Calculated properties

## In₃GaAl₂Sb₆ (Cm), Cd(In) center (site 2 of 3), 16.7% Cd
PBEsol results
lattice parameter along the a axis: 14.95 angstrom
unit-cell parameter b: 4.436 angstrom
cell parameter along the c axis: 12.68 angstrom
mean dopant-site bond length (CN = 4): 2.759 angstrom
ΔV/V (per-atom volumes): -0.676 %

## GeBi2Te4 (R-3m)
rVV10 results
lattice parameter along the a axis: 4.434 angstrom
cell parameter along the c axis: 41.83 angstrom
ρ_calc: 7.002 g/cm^3
average distance from each atom to its closest neighbor: 3.092 angstrom
mean interlayer spacing ⟨d⟩: 13.94 angstrom
experiment: a = 4.324, c = 41.38 Å (hexagonal), density = 7.54 g/cm³ (hexagonal)

## Hf₈C₅ (R3̄m), Ti(Hf) center (3-fold site), 1 in 16
r2SCAN results
lattice parameter along the a axis: 6.530 angstrom
cell parameter along the c axis: 15.95 angstrom
mean dopant-site bond length (CN = 3): 2.164 angstrom
ΔV/V (per-atom volumes): -0.898 %

## ordered MgS₀.₅Se₀.₅ (Cm)
r2SCAN results
lattice parameter along the a axis: 15.05 angstrom
unit-cell parameter b: 4.119 angstrom
cell parameter along the c axis: 9.729 angstrom

## hexagonal MoTe₂, Cl(Te) center, 1 in 16
rev-vdW-DF2 results
lattice parameter along the a axis: 3.508 angstrom
cell parameter along the c axis: 14.07 angstrom
mean dopant-site bond length (CN = 3): 2.485 angstrom
ΔV/V (per-atom volumes): -1.253 %

## MoSSe (P6̄m2), P(Se) center, under +2% of biaxial strain in the (0001) plane, 1 in 8
rev-vdW-DF2 results
lattice parameter along the a axis: 3.275 angstrom
cell parameter along the c axis: 12.41 angstrom
mean dopant-site bond length (CN = 3): 2.401 angstrom
ΔV/V (per-atom volumes): -1.522 %

## Au₄In₇Bi (Amm2)
PBE results
lattice parameter along the a axis: 4.746 angstrom
unit-cell parameter b: 9.581 angstrom
cell parameter along the c axis: 13.42 angstrom

## Pd5NiTe6 (P-3m1), Bi substituting for Te (site 2 of 3), 5.56% Bi
PBE results
lattice parameter along the a axis: 4.191 angstrom
cell parameter along the c axis: 16.99 angstrom
mean dopant-site bond length (CN = 6): 2.868 angstrom
ΔV/V (per-atom volumes): 0.317 %